Formula & Space group & System & Method & Remark & Result \\
\hline
C15 NbCo2 & Fd-3m & Rh substituting for Nb, 1 in 8 & HSE12s & - & spin polarization near the Fermi level 1.67 %; largest local spin magnetic moment μ_spin 2.425 μ_B \\
Ti3ZnN & Cmcm & C substituting for N, 1 in 6 & HISS & - & density of states within about 0.4 eV of the Fermi energy 0.427 states/eV per atom \\
Ag7In6 & R-3m & - & MACE-MPA-0 (machine-learned potential) & - & atomic volume 22 Å³/atom \\
HfTiNi2 & R-3m & (11-20) surface, 6.2 Å film & r2SCAN+rVV10 & - & electron work function 4.1 eV \\
cobalt zinc antimonide CoZnSb & #216 & Sn replacing Sb, 1 in 8 & PET-MAD-S 1.6 (machine-learned potential) & - & substitution energy E_sub 0.4 eV \\
intermetallic Ta3W4Mo2 & #164 & (0001) facet, 16.5 Å film & WC & - & calculated energy band gap 0.0 eV \\
zirconium tungsten molybdenum sulfide ZrWMo2S8 & #187 & - & GFN1-xTB (tight binding) & doubtful: it relaxed to a cell whose proportions differ from the given one's by over 8% & density of states within about 0.4 eV of the Fermi energy 0.197 states/eV per atom \\
AlNb2C MAX phase & #194 & Au replacing Nb, 1 in 16 & r2SCAN & - & substitution energy E_sub 3.1 eV \\